Q: What does r2SCAN+rVV10 on r2SCAN geometries give for Ir_i in amorphous TiO2 (charge q = +1, E_F − E_VBM = E_g/2, mean of the per-cell minimum-energy sites) (remark: not checked against measurements; a learned potential made the glass)?
A: The solution energy (against bulk Ir) is 1.27 eV and the solution energy (against a free Ir atom) is -6.31 eV.

Task: estimate the optB86b-vdW on r2SCAN geometries result for a Zn atom occupying a Ti lattice site in tetragonal Ti2CN (I41/amd) (ordered alloy) (remark: not checked against measurements).
Answer: solution energy (against bulk Zn and bulk Ti) 4.83 eV

Task: estimate the r2SCAN result for normal-density amorphous SiO2 prepared by bond switching with a single W interstitial (charge q = +2, E_F − E_VBM = E_g/2, mean of the per-cell minimum-energy sites) (remark: not checked against measurements; the glass is a bond-switching model).
Answer: solution energy (against bulk W) 6.96 eV and solution energy (against a free W atom) -0.96 eV

Task: estimate the RPBE on r2SCAN geometries result for a Pt atom occupying a Mo lattice site in orthorhombic Mo2C (Pbcn) (remark: not checked against measurements).
Answer: solution energy (against bulk Pt and bulk Mo) 1.56 eV

Task: estimate the PBEsol on r2SCAN geometries result for Co_i in amorphous Hf2Si2O5N2 (charge q = +3, E_F − E_VBM = E_g/2, mean of the per-cell minimum-energy sites) (remark: not checked against measurements; a learned potential made the glass; charge or spin leaves the guest in some cells; this method may prefer other sites).
Answer: solution energy (against bulk Co) 3.53 eV and solution energy (against a free Co atom) -2.29 eV

Q: What does optB86b-vdW on r2SCAN geometries give for a Mo atom occupying an Al lattice site in cubic Al2Pt (Fm-3m) (remark: not checked against measurements)?
A: The solution energy (against bulk Mo and bulk Al) is 2.41 eV.

Task: estimate the RPBE on r2SCAN geometries result for a Be atom occupying an Al lattice site in tetragonal Al3Nb (I4/mmm) (most favorable crystallographically distinct site) (remark: not checked against measurements).
Answer: solution energy (against bulk Be and bulk Al) 0.66 eV

Task: estimate the r2SCAN result for a Rh atom occupying a Ti lattice site in hexagonal AlTi2C (P63/mmc) (remark: not checked against measurements).
Answer: solution energy (against bulk Rh and bulk Ti) 1.44 eV

Task: estimate the RPBE on r2SCAN geometries result for Ir on Ni's site in Ni2Al3 (P-3m1) (rich limits set by the pure elements or spontaneous vacancies, ignoring other compounds) (remark: not checked against measurements).
Answer: solution energy (Ni-rich, Ir from bulk Ir) -0.46 eV and solution energy (Al-rich, Ir from bulk Ir) -1.95 eV

Q: What does optB86b-vdW on r2SCAN geometries give for an Ag atom occupying an Ir lattice site in tetragonal IrO2 (P42/mnm) (remark: not checked against measurements)?
A: The solution energy (against bulk Ag and bulk Ir) is 2.71 eV.

Task: estimate the RPBE on r2SCAN geometries result for a La atom occupying a Rh lattice site in cubic AlRh (Pm-3m) (remark: not checked against measurements; may not be converged with the cell's size).
Answer: solution energy (against bulk La and bulk Rh) 5.72 eV

Task: estimate the RPBE on r2SCAN geometries result for interstitial Os in HfC (Fm-3m) (remark: not checked against measurements).
Answer: solution energy (against bulk Os) 9.09 eV

Q: What does PBEsol on r2SCAN geometries give for a Nb atom occupying a Ti lattice site in hexagonal Ti3SiC2 (P63/mmc) (most favorable crystallographically distinct site) (remark: not checked against measurements)?
A: The solution energy (against bulk Nb and bulk Ti) is 0.33 eV.

Q: What does PBEsol on rescaled r2SCAN geometries give for B trapped at a vacancy of Si in VSi2 (P6222) (B next to 5 Si and 5 V, including the vacancy's formation, B taken from α-rhombohedral B, removed Si referred to the pure element) (remark: not checked against measurements)?
A: The solution energy (without zero-point energy) is 1.42 eV.

Task: estimate the r2SCAN result for a substitutional Bi dopant in cubic Rh (Fm-3m) (remark: not checked against measurements).
Answer: solution energy (against bulk Bi) 0.88 eV

Task: estimate the PBEsol on r2SCAN geometries result for Sb in an interstitial position in trigonal Nb2N (P-31m) (remark: not checked against measurements; a lower, disordered structure isn't counted; it pushes an atom of N off its site).
Answer: solution energy (against bulk Sb) 8.13 eV